formula; system; functional; remark; infrared intensity per cell for polarization perpendicular to the surface [km/mol]
(101)-oriented alpha-cristobalite SiO2 with 4.9 Q3 Si-OH surface sites per nm²; "band of the rock of CH3 bonded to N (the 3rd highest in wavenumber of 3 such; 2 modes per cell) at the reacting site before the step O-Hf(C5H5)(NMe2)(OH)* + H2O → O-Hf(C5H5)(OH)2* + HNMe2 (earlier: HfCp(NMe2)3 binds at O-H and loses NMe2 as HNMe2, then H2O replaces the grafted group's NMe2 with OH, releasing HNMe2), 1.6 nm² cell"; r²SCAN+rVV10; not checked against measurements; 0.4